Task: estimate the ωB97M-V/SMD//B3LYP-D4 result for the Si–C cleavage reaction of SiF3-CH(SiH3)2 (a cluster modeling SiC or SiCO) with HF in water (microsolvated by 3 extra waters, 1 mol/L etchant, associative route) (remark: this method missed its lab check; the change with temperature is unreliable).
Answer: Gibbs energy barrier at 80 °C (largest rise from the reactants or any minimum reached first) 158.9 kJ/mol and log10 of the Eyring rate per bond in s⁻¹ (80 °C, 1 mol/L of etchant) -10.6

Q: What does r²SCAN + spin-orbit coupling + Boltzmann transport with a constant mean free path give for PbPt2O4 [P-1] (r2SCAN structure, axes a < b < c) (remark: not checked against measurements)?
A: The transverse orbital magnetoresistance Δρ/ρ (averaged over three axes, with field times mean free path at 100 T nm) is 1.3 %, the transverse orbital magnetoresistance Δρ/ρ (averaged over three axes, with field times mean free path at 1000 T nm) is 40 %, the longitudinal orbital magnetoresistance Δρ/ρ (averaged over three axes, with field times mean free path at 100 T nm) is 0.53 % and the longitudinal orbital magnetoresistance Δρ/ρ (averaged over three axes, with field times mean free path at 1000 T nm) is 16 %.